DFT results

Q: What does PBEsol ΔSCF on HSE06 geometries give for an O atom (bonded to 1 Ga at 1.84 Å and 2 In at 2.12 to 2.17 Å; 5.5 Å from the defect's centre; 3.4 Å into the amorphous InGaZnO4 from the interface) at an O vacancy (charge 0; 6.5 Å into the amorphous InGaZnO4 from the interface) in a stack of amorphous HfO$_2$/amorphous InGaZnO$_4$ heterostructure (remark: atoms' shifts narrowly missed their lab check; one small model of the interface)?
A: The O 1s core-electron binding energy shift (ΔCEBE), zeroed at the interior average of the amorphous InGaZnO$_4$ film without the defect is -0.06 eV, the O 1s binding energy shift due to initial-state effects, relative to the line averaged over the interior of the amorphous InGaZnO$_4$ before the defect is introduced is -0.02 eV and the core-hole relaxation contribution to the O 1s chemical shift vs. the defect-free a-InGaZnO$_4$ interior average is -0.04 eV.

Q: What does r2SCAN+rVV10 give for CO on an initially clean (111) surface of Cu$_2$O (coverage 0.81 per nm², intact) (remark: distant slab atoms move, so it may depend on the cell's size; the surface is metastable, as it has a lower form)?
A: The adsorption energy (negative if bound) is -1.59 eV.